First-principles data

At the r2SCAN level, rhombohedral Ir1 Nb6 Ti12 [R-3, no. 148] shows an average Bader volume of Ti of 14.1 Å3, an average Bader volume of Nb of 23.3 Å3 and an average Bader volume of Ir of 24.4 Å3.
At the r2SCAN+U level, orthorhombic La2CoO4 shows an average Bader volume of La of 18.3 Å3, an average Bader volume of Co of 8.5 Å3 and an average Bader volume of O of 13.1 Å3.
According to r2SCAN+rVV10, hexagonal Ba1 Cu1 Sb1 [P-6m2, no. 187] has an average Bader volume of Ba of 28.2 Å3, an average Bader volume of Cu of 21.0 Å3 and an average Bader volume of Sb of 36.8 Å3.
At the r2SCAN level, tetragonal calcium lanthanum sulfide [I-42d, no. 122] shows an average Bader volume of Ca of 13.5 Å3, an average Bader volume of La of 20.3 Å3 and an average Bader volume of S of 27.7 Å3.
At the r2SCAN+U level, triclinic O6 Sr2 V1 Zr1 [P-1, no. 2] shows an average Bader volume of Sr of 15.9 Å3, an average Bader volume of Zr of 9.7 Å3, an average Bader volume of V of 6.7 Å3 and an average Bader volume of O of 13.1 Å3.
According to r2SCAN+rVV10, tetragonal Ag1 Na2 P1 Se4 [I-4, no. 82] has an average Bader volume of Na of 10.6 Å3, an average Bader volume of Ag of 24.4 Å3, an average Bader volume of P of 14.9 Å3 and an average Bader volume of Se of 34.8 Å3.
At the r2SCAN level, triclinic Ni2 Rh7 Ru2 [P-1, no. 2] shows an average Bader volume of Ni of 10.5 Å3, an average Bader volume of Ru of 13.5 Å3 and an average Bader volume of Rh of 13.9 Å3.
According to r2SCAN+U+rVV10, Fe5(TeO3)6Cl2 [P1] has an average Bader volume of Fe of 8.0 Å3, an average Bader volume of Te of 16.9 Å3, an average Bader volume of Cl of 25.4 Å3 and an average Bader volume of O of 13.4 Å3.